DFT results

Formula; System; Method; Remark; Result
a-InGaZnO₄ cooled at a rate of 270 × 10¹² K/s; Ga atom (bonded to 6 O at 1.91 to 2.19 Å), non-defective cell, melt-quench realization 6; r²SCAN with semicore states; "such values missed their lab check; a learned potential made the glass"; quadrupole coupling C_Q of ⁷¹Ga -6.0 MHz
methylated amorphous SiO2 (a model of SiOCH), with 2.8 Si-CH3 and 1.4 OH per nm²; reaction AsH3 → AsH2* + H* (with the H going to the surface's O, opening one of the surface's Si-O bonds), 1.45 nm² cell; rev-vdW-DF2//r²SCAN+rVV10; "r2SCAN+rVV10 missed its lab check on barriers; a lower path may exist; one patch of a glass that a learned potential made; the slab may have a lower form"; "activation barrier (from the adsorbed state) 2.64 eV; transition-state energy (relative to the separated reactants) 2.29 eV"